Simulation summary

We ran HSE06 on Nb substituting for Ti in NiCr2TiO6 (R3) (1 in 4) (remark: doubtful: it includes the strain energy of another functional's geometry) and found that its energy of substitution is 2.5 eV.
We ran HSE06 on In$_{3}$Al$_{2}$P$_{3}$As$_{2}$ (100) (Imm2) (8.2-Å-thick slab) and found that its surface energy is 0.7 J/m².
When KTlO$_{2}$ (11-20) (R-3m) (3.4-Å-thick slab) is calculated with HISS, the CBM depth below vacuum is 2.2 eV.
When In$_\text{Ir}$ in IrNi$_{7}$ (Fm-3m) (1/4 substitution) is calculated with HISS, the average DOS within approximately ±0.4 eV of the Fermi level is 0.234 states/eV per atom, the degree of spin polarisation around E$_{F}$ is -28.18 % and the largest single-site spin moment (m$_{max}$) is 1.129 μ_B.
We ran HISS on Ti$_{2}$RuNi$_{2}$Al$_{5}$ (101) (P4/mmm) (8.6-Å-thick slab) and found that its calculated E$_{gap}$ is 0.0 eV.
We ran r2SCAN on neutral Al$_\text{Ru}$ in Ru$_{2}$CoPtAl$_{4}$ (Cmmm) (32 atoms per supercell) and found that its displacement d$_{max}$ of the most displaced host atom is 0.140 Å.
We ran r²SCAN+rVV10 on a vanadium substitutional on Sn in 1T-SnSe$_{2}$ (P-3m1) (11.1% V doping) (remark: doubtful: the moment doesn't fit the electron count, so bands are partly filled on this k-mesh) and found that its total spin magnetic moment of the cell is 1.153 μ_B and its largest single-site spin moment (m$_{max}$) is 1.546 μ_B.
We ran HSE06 on Cs2RuF2IBr3 (Fmm2, orthorhombic) and found that its largest single-site spin moment (m$_{max}$) is 1.716 μ_B.